First-principles data

crystal	space group	system	functional	density of states within about 0.2 eV of the Fermi level [states/eV per atom]	spin polarisation near the Fermi level [%]	largest spin moment on one atom [μB]
UCo5Si3	P4/mmm	under biaxial strain of +0.75% in the (001) plane	r²SCAN-L	0.612	33.77	1.915